Simulation summary

r²SCAN run on PdTeSe (P21/c), (010) surface, 12.8 Å film (remark: doubtful: it includes the strain energy of another functional's geometry) finished: surface energy = 0.39 J/m²
MACE-MPA-0 (machine-learned potential) run on RuCoAl2 (P4/mmm), (110) surface, 6.2 Å film finished: surface energy = 2.12 J/m²
PET-OMat-S (machine-learned potential) run on cubic dimagnesium stannide, (111) surface, 11.8 Å film finished: surface energy = 0.43 J/m²
SCAN run on GaInTe2 (R-3m, #166), (11-20) surface, 8.4 Å film (remark: doubtful: it includes the strain energy of another functional's geometry) finished: surface energy = 0.20 J/m²